Calculated properties

* CdHgZn6S8 (P3m1), neutral sulfur monovacancy (V_S) (site 1 of 8), 48-atom supercell, elemental reference states: DFT-PBEsol formation energy 1.88 eV
* NiRuSi4 (P4/mmm): DFT-PBE volume 14.3 Å³/atom
* zinc-blende InSb (F-43m), (110) surface, 11.7 Å film: DFT-PBE electron affinity 4.03 eV [measured: electron affinity 4.59 eV (single crystal, (110) face, photoelectric threshold minus gap)]
* B2AlAsSb2 (P3m1), (11-20) surface, 5.7 Å thick film: DFT-r2SCAN work function 5.22 eV
* cubic SbNa3 (Fm-3m), (110) surface, 10.7 Å thick film: AM05 electron affinity 2.36 eV [measured: SbNa3 (hexagonal, P63/mmc): electron affinity 2.5 eV (n-type photocathode)]
* Ru5Pt (Pmmn), (010) surface, 12.9 Å thick film: DFT-r2SCAN mean distance to the nearest neighbour 2.599 Å, distance between the film's outermost nuclei 10.80 Å, shortest distance between two atoms 2.580 Å
* In2AsSb (R3m), selenium incorporated on the arsenic sublattice (Se_As) (site 1 of 2), with 12.5% selenium: DFT-PBE lattice constant a 4.561 Å, lattice constant c 44.41 Å, mean distance from the doped site to its 4 nearest neighbours 2.838 Å, change in volume per atom 1.197 %
* InAlO3 (P63/mmc), neutral In-on-Al antisite, 30-atom cell, from the pure elements: PBE+D3(BJ) (remark: doubtful: it includes the strain energy of another functional's geometry) formation energy 4.18 eV
* Al5GaAs2Sb4 (C2), neutral aluminum monovacancy (V_Al) (site 5 of 5), cell size N_atoms = 36: DFT (LDA) mean outward shift of the defect site's first shell of neighbours -0.239 Å, largest shift of a host atom 0.406 Å
* Hf4ZrN5 (I4/mmm): optB86b-vdW density of states within about 0.4 eV of the Fermi level 0.306 states/eV per atom
* In5PAs4 (R3m), (11-20) surface, 6.4 Å thick film: DFT-r2SCAN ionization potential 5.19 eV
* Sc2AlRu (P4/mmm): DFT-r2SCAN elastic Debye temperature 454.1 K
* Ti4MoN5 (C2/m): DFT-PBEsol lattice constant a 9.926 Å, lattice constant b 2.968 Å, lattice constant c 7.352 Å, density 6.319 g/cm³, mean distance to the nearest neighbour 2.076 Å, β of the conventional cell 119.8 °
* CoFe (Cmmm), (010) surface, 4.0 Å film: RPBE density of states within about 0.2 eV of the Fermi level 0.796 states/eV per atom, spin polarisation near the Fermi level -59.24 %, largest spin moment on one atom 2.863 μB
* Ti2AlN (P63/mmc), neutral H interstitial, 32-atom cell, from the pure elements: DFT-PBEsol (remark: doubtful: it includes the strain energy of another functional's geometry) formation energy -0.08 eV
* In3P2As (P3m1), neutral arsenic monovacancy (V_As), 24-atom supercell, elemental reference states: DFT-PBEsol (remark: doubtful) formation energy 2.29 eV
* GeSi2N4 (P2_1/m), (010) surface, 7.4 Å thick film: DFT-PBE ionization potential 5.84 eV
* Co3Ni3P4 (Pmm2), neutral phosphorus-on-cobalt antisite defect (P_Co) (site 2 of 2), 30-atom supercell, elemental reference states: DFT-PBEsol (remark: doubtful: it includes the strain energy of another functional's geometry) formation energy 2.46 eV
* YInV2O8 (I-4): r²SCAN+rVV10 hole mass (harmonic mean over directions) 2.320 m_e
* GaSe, Br substituting for Se in a sheet, 1 in 18: MACE-MPA-0 (machine-learned potential) substitution energy 0.22 eV
* hexagonal Li3Sb (P63/mmc), neutral O interstitial, 24-atom cell: DFT-PBEsol largest shift of a host atom 1.066 Å
* CdMnS2 (Pmn2_1): SevenNet-l3i5 (machine-learned potential) formation energy -0.60 eV/atom
* CoNi3Si8 (Pm-3m): DFT-PBEsol lattice constant a 5.357 Å
* CdSnMoO6 (P312), neutral oxygen monovacancy (V_O), 27-atom supercell, elemental reference states: DFT-PBE formation energy 3.53 eV
* Zr3WMo2N6 (P1), neutral Mo-on-Zr antisite (site 2 of 3), 36-atom cell: DFT-PBEsol density of states within about 0.4 eV of the Fermi level 0.307 states/eV per atom
* In2AlGaS6 (R3): r²SCAN+D4 (remark: doubtful: it includes the strain energy of another functional's geometry) formation energy -0.88 eV/atom
* GeSiO4 (Cmmm), (010) surface, 15.3 Å film: DFT-PBEsol ionization potential 7.70 eV
* Si2GeS6 (C2): DFT-PBE electron effective mass 0.63 m_e
* Mg3ZnO4 (R-3m), (11-20) surface, 4.5 Å thick film: MACE-MPA-0 (machine-learned potential) surface energy 1.94 J/m2
* clinopyroxene MgGeO3 (C2/c), (001) surface, 7.6 Å film: PW91 electron affinity 4.53 eV
* Ge3Si3N8 (Pm), neutral nitrogen monovacancy (V_N) (site 5 of 8), 28-atom supercell, elemental reference states: DFT-PBEsol formation energy 5.51 eV
* W2Mo5, (001) film, about 10 Å thick ({411} on the underlying cubic axes), with Ta for the outermost Mo: DFT-PBE work function 3.56 eV